Relaxed structures from a DFT study of these cases:
- Ag on Nb's site in NbAl3 (I4/mmm)
- Ag on Al's site in NbAl3 (I4/mmm)
- dissolved Ag in NbAl3 (I4/mmm)
- Ag migration by the vacancy mechanism in NbAl3 (I4/mmm)

They can include metastable forms and reference structures, such as a clean host or a free molecule. Learned potentials proposed many of the starting structures, and made any amorphous part.

The perfect supercell (81 Al and 27 Nb atoms), relaxed in r2SCAN:
108
Lattice="0 -11.5035 0 -11.5035 0 0 5.7518 -5.7518 -12.8684" pbc="T T T"
Al -5.758 -15.339 -10.723
Al -1.923 -15.339 -10.723
Al 1.911 -15.339 -10.723
Al -3.841 -13.422 -10.723
Al -0.006 -13.422 -10.723
Al 3.829 -13.422 -10.723
Al -5.758 -11.504 -10.723
Al -1.923 -11.505 -10.723
Al 1.911 -11.505 -10.723
Al -3.84 -9.587 -10.723
Al -0.006 -9.587 -10.724
Al 3.828 -9.587 -10.723
Al -5.758 -7.67 -10.723
Al -1.923 -7.67 -10.723
Al 1.911 -7.67 -10.723
Al -3.841 -5.753 -10.723
Al -0.006 -5.753 -10.723
Al 3.829 -5.753 -10.723
Al -5.758 -13.422 -8.578
Al -1.923 -13.422 -8.579
Al 1.911 -13.422 -8.578
Nb -3.84 -11.504 -8.579
Nb -0.006 -11.505 -8.579
Nb 3.828 -11.505 -8.579
Al -5.758 -9.587 -8.578
Al -1.923 -9.587 -8.578
Al 1.911 -9.587 -8.579
Nb -3.841 -7.67 -8.579
Nb -0.006 -7.67 -8.579
Nb 3.829 -7.67 -8.579
Al -5.758 -5.753 -8.579
Al -1.923 -5.753 -8.578
Al 1.911 -5.753 -8.578
Nb -3.841 -3.836 -8.579
Nb -0.006 -3.836 -8.579
Nb 3.829 -3.835 -8.579
Al -7.675 -13.422 -6.434
Al -3.84 -13.422 -6.434
Al -0.006 -13.422 -6.434
Al -5.758 -11.504 -6.434
Al -1.923 -11.504 -6.434
Al 1.911 -11.504 -6.434
Al -7.675 -9.587 -6.434
Al -3.84 -9.587 -6.434
Al -0.006 -9.587 -6.434
Al -5.758 -7.67 -6.434
Al -1.923 -7.67 -6.434
Al 1.912 -7.67 -6.434
Al -7.675 -5.752 -6.434
Al -3.841 -5.753 -6.434
Al -0.006 -5.753 -6.434
Al -5.757 -3.835 -6.434
Al -1.923 -3.836 -6.434
Al 1.911 -3.835 -6.434
Al -7.675 -11.504 -4.289
Al -3.84 -11.504 -4.289
Al -0.006 -11.504 -4.289
Nb -5.758 -9.587 -4.289
Nb -1.923 -9.587 -4.29
Nb 1.912 -9.587 -4.289
Al -7.675 -7.67 -4.289
Al -3.84 -7.67 -4.289
Al -0.006 -7.67 -4.289
Nb -5.758 -5.753 -4.289
Nb -1.923 -5.752 -4.289
Nb 1.912 -5.752 -4.289
Al -7.675 -3.835 -4.289
Al -3.84 -3.835 -4.289
Al -0.006 -3.835 -4.289
Nb -5.757 -1.918 -4.289
Nb -1.923 -1.918 -4.29
Nb 1.912 -1.918 -4.289
Al -9.592 -11.504 -2.144
Al -5.758 -11.504 -2.144
Al -1.923 -11.505 -2.145
Al -7.675 -9.587 -2.144
Al -3.84 -9.587 -2.145
Al -0.006 -9.587 -2.144
Al -9.592 -7.67 -2.144
Al -5.757 -7.67 -2.144
Al -1.923 -7.67 -2.144
Al -7.675 -5.753 -2.144
Al -3.84 -5.753 -2.144
Al -0.006 -5.753 -2.144
Al -9.592 -3.835 -2.144
Al -5.758 -3.836 -2.144
Al -1.923 -3.835 -2.144
Al -7.675 -1.918 -2.144
Al -3.84 -1.918 -2.144
Al -0.006 -1.918 -2.144
Al -9.592 -9.587 0.001
Al -5.758 -9.587 0.001
Al -1.923 -9.588 0.001
Nb -7.675 -7.67 0
Nb -3.84 -7.67 0
Nb -0.006 -7.67 0
Al -9.592 -5.753 0.001
Al -5.758 -5.753 0.001
Al -1.923 -5.753 0.001
Nb -7.675 -3.836 0
Nb -3.84 -3.836 0
Nb -0.006 -3.836 0
Al -9.592 -1.918 0.001
Al -5.758 -1.918 0
Al -1.923 -1.918 0
Nb -7.675 -0.001 0
Nb -3.84 -0.001 0
Nb -0.006 -0.001 0
